Calculated properties

When a neutral germanium-on-gallium antisite (Ge_Ga) in V5GaGe2 (C2/c) (32-atom cell) is calculated with hybrid DFT (HSE06), the density of electronic states g(E) within roughly 0.4 eV on either side of the Fermi level is 0.538 states/eV per atom. When a bismuth atom occupying a silicon lattice site (BiSi) in UOs2Si2 (Fmmm) (1 in 16) is calculated with PBEsol+SOC, the density of electronic states g(E) within roughly 0.4 eV on either side of the Fermi level is 1.130 states/eV per atom, the total spin magnetic moment of the cell is 0.131 Bohr magnetons, the maximum spin magnetic moment on a single atom is 1.124 Bohr magnetons and the maximum absolute m_orb over all atomic sites is 1.743 Bohr magnetons. We ran revTPSS on SrPtAl6 (P4/mmm) and found that its density of electronic states g(E) within roughly 0.4 eV on either side of the Fermi level is 0.295 states/eV per atom. We ran hybrid DFT (HSE06) on Pt3CuAl2 (P4/mmm) and found that its density of electronic states g(E) within roughly 0.4 eV on either side of the Fermi level is 0.240 states/eV per atom. When the neutral germanium vacancy (VGe) in Rh2CuGe (Fm-3m) (32-atom cell) is calculated with hybrid DFT (HSE06), the density of electronic states g(E) within roughly 0.4 eV on either side of the Fermi level is 0.403 states/eV per atom. When neutral interstitial titanium (Ti_i) in HfTiN (P3m1) (27-atom cell) is calculated with DFT (PBEsol), the density of electronic states g(E) within roughly 0.4 eV on either side of the Fermi level is 0.573 states/eV per atom. We ran r2SCAN+rVV10 on the neutral aluminum vacancy (VAl) (next to 12 Ti) in Ti8Al3 (C2/m) (33-atom cell) and found that its density of electronic states g(E) within roughly 0.4 eV on either side of the Fermi level is 1.040 states/eV per atom. When a neutral Ni-on-Cu antisite in Co3Ni3Cu (P63/m) (28-atom cell) is calculated with DFT (PBEsol), the density of electronic states g(E) within roughly 0.4 eV on either side of the Fermi level is 1.139 states/eV per atom, the near-EF spin polarization is -68.28 %, the total spin magnetic moment of the cell is 28.3 Bohr magnetons and the maximum spin magnetic moment on a single atom is 1.708 Bohr magnetons. When ZrTiNi2Si2 (Amm2) is calculated with DFT (PBEsol), the density of electronic states g(E) within roughly 0.4 eV on either side of the Fermi level is 0.701 states/eV per atom. When Au4Cu (I4/mmm) is calculated with hybrid DFT (HSE06) (remark: doubtful), the density of electronic states g(E) within roughly 0.4 eV on either side of the Fermi level is 0.212 states/eV per atom. We ran DFT (PBEsol) on a silicon atom occupying a germanium lattice site (SiGe) (next to 3 Ir) in Mg4IrRhGe2 (P-6m2) (1 in 8) (remark: doubtful) and found that its density of electronic states g(E) within roughly 0.4 eV on either side of the Fermi level is 0.274 states/eV per atom. We ran vdW-DF3-opt1 on a neutral Pt vacancy (site 1 of 4) in YZr2Pt9 (P4/mmm) (24-atom cell) and found that its density of electronic states g(E) within roughly 0.4 eV on either side of the Fermi level is 0.362 states/eV per atom. We ran HSE12s on a neutral interstitial boron atom (B_i) in MgTi2Rh3 (P4/mmm) (24-atom cell) and found that its density of electronic states g(E) within roughly 0.4 eV on either side of the Fermi level is 0.357 states/eV per atom. When a calcium atom occupying a titanium lattice site (CaTi) in ZrTiTe4 (P2/m) (1 in 4) is calculated with MS-B86bl, the density of electronic states g(E) within roughly 0.4 eV on either side of the Fermi level is 0.303 states/eV per atom. We ran r2SCAN+rVV10 on neutral interstitial silver (Ag_i) in PdAg8 (I4/mmm) (27-atom cell) (remark: doubtful) and found that its density of electronic states g(E) within roughly 0.4 eV on either side of the Fermi level is 0.209 states/eV per atom. We ran OFR2 on Y4PtAl3 (Pmm2) and found that its density of electronic states g(E) within roughly 0.4 eV on either side of the Fermi level is 0.832 states/eV per atom. We ran DFT-LDA on YScB4 (P6/mmm) and found that its density of electronic states g(E) within roughly 0.4 eV on either side of the Fermi level is 0.326 states/eV per atom. When the neutral gallium vacancy (VGa) (6-fold site) in Y3Cu2Ga7 (R-3m) (48-atom cell) is calculated with optB88-vdW, the density of electronic states g(E) within roughly 0.4 eV on either side of the Fermi level is 0.407 states/eV per atom. When SrPdP (P213) is calculated with DFT (r2SCAN), the density of electronic states g(E) within roughly 0.4 eV on either side of the Fermi level is 0.371 states/eV per atom. When S substituting for N (site 2 of 2) in Ta2WCN2 (P1) (1 in 12) is calculated with DFT-LDA, the density of electronic states g(E) within roughly 0.4 eV on either side of the Fermi level is 0.213 states/eV per atom. When a neutral niobium-on-tantalum antisite (NbTa) (site 2 of 2) in Ta2NbWSi8 (P2/m) (24-atom cell) is calculated with DFT (r2SCAN), the density of electronic states g(E) within roughly 0.4 eV on either side of the Fermi level is 0.249 states/eV per atom. When Co2Al5 (P63/mmc) is calculated with rev-vdW-DF2, the density of electronic states g(E) within roughly 0.4 eV on either side of the Fermi level is 0.282 states/eV per atom. When cubic V3Si is calculated with DFT (PBEsol), the density of electronic states g(E) within roughly 0.4 eV on either side of the Fermi level is 1.244 states/eV per atom. When a tin atom occupying an aluminum lattice site (Sn_Al) in Zr2V3Al (R-3m) (1 in 4) is calculated with r2SCAN+SOC, the density of electronic states g(E) within roughly 0.4 eV on either side of the Fermi level is 1.459 states/eV per atom. We ran r2SCAN+D3(BJ) on Nb2TaMo5W (Cm) and found that its density of electronic states g(E) within roughly 0.4 eV on either side of the Fermi level is 0.496 states/eV per atom. Experimentally, UAsTe (I4/mmm) has an ordered moment of 1.29 μB (for U, neutron diffraction). We ran EV93 on UAsTe (P4/nmm) and found that its density of electronic states g(E) within roughly 0.4 eV on either side of the Fermi level is 1.497 states/eV per atom, its near-EF spin polarization is 83.42 % and its maximum spin magnetic moment on a single atom is 2.306 Bohr magnetons. When a cobalt atom occupying a ruthenium lattice site (CoRu) in RuRhNi2Al4 (P4/mmm) (1 in 4) is calculated with TM, the density of electronic states g(E) within roughly 0.4 eV on either side of the Fermi level is 0.448 states/eV per atom, the near-EF spin polarization is 1.35 % and the maximum spin magnetic moment on a single atom is 1.026 Bohr magnetons. We ran HISS on Zr2N2Te (P-3m1) and found that its density of electronic states g(E) within roughly 0.4 eV on either side of the Fermi level is 0.056 states/eV per atom. We ran DFT (r2SCAN) on a neutral B vacancy in ScNb2B6 (P-31m) (54-atom cell) and found that its density of electronic states g(E) within roughly 0.4 eV on either side of the Fermi level is 0.185 states/eV per atom. We ran DFT (PBEsol) on the neutral silver vacancy (VAg) (site 1 of 4) in MgAg8Sn2 (P-1) (33-atom cell) and found that its density of electronic states g(E) within roughly 0.4 eV on either side of the Fermi level is 0.287 states/eV per atom. We ran DFT (r2SCAN) on InAl5N3P3 (P3m1) and found that its density of electronic states g(E) within roughly 0.4 eV on either side of the Fermi level is 0.069 states/eV per atom. We ran DFT (r2SCAN) on HfZrCS (P63mc) and found that its density of electronic states g(E) within roughly 0.4 eV on either side of the Fermi level is 0.212 states/eV per atom.